Simulation summary

Compound & Symmetry & Case & Theory & Remark & Result \\
\hline
glassy ZrF$_{4}$ & - & reaction Zr* + F* + Ga(NMe2)3(g) → Zr(NMe2)* + GaF(NMe2)2(g) at a top Zr atom (originally bonded to 6 F), 1.39 nm² cell & r2SCAN+rVV10 & not checked against measurements; one site of one small amorphous model & ΔE$_{uptake}$ of the ligand 0.01 eV \\
thermal ALD of Pt on Pt(111) from Pt(CH2CHCH2)2, then (CH3)3CNH2 & - & doses: 10 Pa for 2 s then 100 Pa for 10 s, with 5 s purges & a mean-field microkinetic model on RPBE//rev-vdW-DF2 (worse than guessing on published processes) & this model missed its lab check; the precursor already loosens a ligand as it lands; the model has no sink for the precursor's carbon, so any that stays limits growth; no growth of Pt, with solid C favoured; that may be false, as this functional puts deposition too far uphill & net growth per cycle of platinum at a deposition temperature of 100 °C 0.00 atoms/nm² \\
OH-terminated amorphous InGaZnO$_{4}$ (6.9 OH nm⁻²) & - & band of the bend of OH bonded to Ga (one mode per cell) at the reacting site after the step O-SiH3* + H2O → O-SiH2(OH)* + H2 (earlier: SiH3(NiPr2) binds at O-H and loses NiPr2 as HNiPr2), 1.2 nm² cell & PBEsol & such values missed their lab check in r2SCAN+rVV10; one small patch, and a learned potential made the glass; the product may have lower forms & harm. freq. 824 cm⁻¹ \\
amorphous Ga-Zn-O with Ga:Zn = 1:1 & - & O atom (bonded to 1 Ga and 2 Zn; to 2 Ga and 1 Zn without the defect; 2.36 Å from the defect) at interstitial H (charge -1; as a hydroxyl; nearest metals Ga at 2.5 Å, Zn at 2.6 Å, Zn at 2.8 Å, Zn at 2.8 Å and Ga at 3.1 Å) & r2SCAN & not checked against measurements; a learned potential made the glass; metals trap two of the electrons; includes a lasting rearrangement of the glass; without the cell's charged background, about 0.2 eV higher per unit of positive charge; with the core hole its sign may differ & O 1s binding energy shift in the initial-state approximation, relative to the O mean in the pristine film -0.52 eV; O 1s BE shift (initial state only, same atom, defective minus pristine) -0.35 eV \\
zinc-blende InP & F$\bar{4}$3m & magnesium-phosphorus pair (Mg$_{In}$–P$_{In}$), charge -1, C1 symmetry, local vibrational mode: the 14th highest of 14 found about its light atoms, in a phonon gap & r2SCAN & further local modes may be missing & fractional contribution of the defect's magnesium atom to the kinetic energy of the mode 0.27; mode KE fraction on one P at 2.51 Å from defect Mg (higher of 2 values) 0.14; fractional contribution of the defect's phosphorus atom to the kinetic energy of the mode 0.08; mode kinetic energy fraction on the larger contributor of 2 nearby In atoms 0.08; mode kinetic energy fraction on the smaller contributor of 2 nearby In atoms 0.08; lesser of the fractional contributions to the mode kinetic energy from the 2 P neighbours 2.51 Å away from the Mg of the defect 0.07 \\
(101) face of alpha-cristobalite SiO$_{2}$ carrying 4.9 hydroxyls per square nanometre as single silanols & - & O atom (in CH3O3Zn; bonded to O and Zn; accepting an H bond from O) of the adsorbed product of the step O-ZnMe* + O3 → O-Zn(OOOMe)* (earlier: ZnMe2 binds at O-H and loses Me as CH4), coverage 0.61 per nm² & PBEsol ΔSCF on r2SCAN+rVV10 geometries & its lab check passed, but had no case like this; the product may have lower forms; less sure, as electrons probably drifted into a level that the hole pulls down & O 1s core-level binding energy (CLBE, from the surface's pre-adsorption vacuum level, aligned to one measured peak) 538.10 eV; ΔE$_{B}$(O 1s) relative to the substrate line 0.16 eV \\
Si$_{2}$N$_{2}$O film on the Si(001) substrate & - & N atom (bonded to 3 Si at 1.69 to 1.79 Å; 4.5 Å from the defect's centre; 0.7 Å into the amorphous Si2N2O from the interface) at an N vacancy (charge -1; 3.2 Å into the amorphous Si2N2O from the interface) in a stack & r2SCAN ΔSCF on HSE06 geometries & atoms' shifts narrowly missed their lab check; one small model of the interface & N 1s binding energy shift relative to the average inside the defect-free amorphous Si$_{2}$N$_{2}$O -0.63 eV \\
amorphous In-Ga-Zn-O (In:Ga:Zn = 3:1:2) & - & O atom (bonded to 1 In and 2 Ga; 2.64 Å from the defect) at an O vacancy holding one H (charge -1; as H on metal; the missing O was bonded to 1 In, 1 Ga and 2 Zn; nearest metals Ga at 2.0 Å, Zn at 2.1 Å, Zn at 2.1 Å, In at 2.5 Å and Ga at 3.3 Å) & r2SCAN & such values missed their lab check; a learned potential made the glass; it may ionize in a larger cell; metals trap two of the electrons, and in HSE06 such forms are almost never as stable as charge +1 & ¹⁷O NMR quadrupolar coupling parameter C_Q 4.55 MHz; quadrupolar asymmetry 0.73 \\
ordered Hf$_{0.5}$Zr$_{0.5}$O$_{2}$ & Pc & gallium-tantalum pair (Ga$_{Hf}$–Ta$_{Hf}$), polar orthorhombic phase, Hf and Zr in alternate (001) planes, charge 0 & r2SCAN & such values missed their lab check & initial-state O 1s core-level shift ΔE$_{B}$ with respect to the perfect crystal for the atom at 1.1 Å from the defect centre 0.08 eV; initial-state O 1s core-level shift ΔE$_{B}$ with respect to the perfect crystal for the atom at 1.5 Å from the defect centre 0.00 eV; initial-state O 1s core-level shift ΔE$_{B}$ with respect to the perfect crystal for the atom at 2.4 Å from the defect centre 0.16 eV; initial-state O 1s core-level shift ΔE$_{B}$ with respect to the perfect crystal for the atom at 2.5 Å from the defect centre -0.16 eV; initial-state O 1s core-level shift ΔE$_{B}$ with respect to the perfect crystal for the atom at 2.8 Å from the defect centre 0.03 eV; initial-state ΔE$_{B}$(O 1s), defective minus perfect crystal, for a single atom 2.9 Å from the defect centre (lower signed value of 2 site types there) -0.21 eV \\
amorphous Ga-Zn-O with Ga:Zn = 2:1 & - & O atom (neighbours Ga at 1.90 Å (which has 4 O), Ga at 1.90 Å (4 O), Ga at 2.01 Å (5 O), Zn at 2.22 Å (5 O); 2.72 Å from the defect) at an O vacancy (charge +2; the missing O was bonded to 2 Ga and 1 Zn; nearest metals Zn at 2.4 Å, Ga at 2.5 Å, Ga at 2.8 Å, Ga at 2.9 Å and Zn at 3.3 Å) & LAK ΔSCF on r2SCAN geometries & not checked against measurements; a learned potential made the glass; without the cell's charged background, about 0.2 eV higher per unit of positive charge & ΔBE(O 1s) relative to the O mean in the defect-free film 0.59 eV \\
amorphous Ga-Zn-O with Ga:Zn = 1:2 & - & H atom (neighbours Ga at 1.66 Å (which has 4 O), Zn at 1.68 Å (3 O); nearest O at 2.56 and 2.59 Å) at interstitial H (charge -1; as H on metal; nearest metals Ga at 1.7 Å, Zn at 1.7 Å, Ga at 2.6 Å, Zn at 2.9 Å and Zn at 3.3 Å) & HSE06 on r2SCAN geometries & such values missed their lab check, which had only other elements; a learned potential made the glass; usually not the lowest form at this charge & ²H quadrupolar coupling constant (C_Q) 0.078 MHz; quadrupolar asymmetry 0.38 \\
GaN(10$\bar{1}$0) slab whose top Ga atoms each carry one OH and whose top N atoms each carry one H & - & recoil ejection of OH from the surface, kick along the outward normal to the group OH as a whole, which has 1 O-Ga bond to the surface and whose O lies 0.48 Å below the highest atom, 0.99 nm² cell at 0 K & r2SCAN & - & pre-kick O-Ga surface-attachment bond length 1.83 Å; intra-group O-H bond length in the unkicked structure 0.97 Å; pre-recoil total Bader charge of the fragment -0.66 e; atoms-in-molecules (AIM) charge on the kicked O before the impulse -1.31 e; mean Bader charge ⟨q_Ga⟩ of its bonding partners before the recoil 1.69 e \\
In2 cluster on Rh(111) & - & lowest flat-lying form & PBEsol & - & d$_{min}$(In-In) in the cluster 3.22 Å; nearest-neighbour distance to surface Rh 2.70 Å; Q$_{Bader}$ of the cluster 0.83 e; sum of the Hirshfeld spin moments of the cluster atoms 0.0 μB; adhesion energy from a single-point free-cluster reference at the supported geometry (positive if bound) 6.00 eV \\
AlN(0001) with 75% OH and 25% H$_{2}$O on the top-layer Al sites & - & O atom (in C2H3O2; bonded to C, and to Al of the surface) of reacted acetic acid (split into C2H3O2 (on Al) and H (on O)), coverage 1.00 per nm² & r2SCAN+rVV10 & the slab has an unscreened polarization field; the surface is metastable, as it has a lower form; other products may be lower & internuclear distance of the oxygen-carbon bond 1.29 Å; bond length between adsorbate O and surface Al 1.77 Å; height above the topmost non-hydrogen atom of the adsorbate-free surface 0.0 Å \\
amorphous In-Ga-O with In:Ga = 1:2 & - & O atom (bonded to 1 In and 2 Ga; 3.40 Å from the defect) at an O vacancy holding two H (charge +2; as one H on metal and a hydroxyl; the missing O was bonded to 3 Ga; nearest metals Ga at 1.8 Å, Ga at 2.3 Å, Ga at 2.7 Å, Ga at 3.0 Å and Ga at 3.0 Å) & r2SCAN & not checked against measurements; a learned potential made the glass; without the cell's charged background, about 0.2 eV higher per unit of positive charge; with the core hole its sign may differ & O 1s binding energy shift in the initial-state approximation, relative to the O mean in the pristine film -0.22 eV; O 1s BE shift (initial state only, same atom, defective minus pristine) 0.20 eV \\
the aqueous conversion of [WO(C6H6O7)(OH)(H2O)] (distorted octahedral, doublet, ligand bound by 1 alcohol OH and 2 carboxyl O, protonated at carboxyl O and coordinated alcohol O) to [W(C6H6O7)(OH)3(H2O)] (octahedral, doublet, ligand bound by 1 alcohol O and 1 carboxyl O, protonated at carboxyl O ×2) & - & balanced by liquid water; ligand, in any protonation state: citrate & LC-ωPBE-D3(BJ)/SMD//B3LYP-D4 with no outer waters & not checked against measurements & standard-state Gibbs free energy change (25 °C) 14.3 kJ/mol \\